DFT-r2SCAN gives AgCs4Li3Te8Ti2 in C2 (remark: doubtful: it includes the strain energy of another functional's geometry) an enthalpy of mixing ΔH_mix from the C222 end members Cs2Li2TiTe4 and Cs2Ag2TiTe4 of 0.477 meV/atom.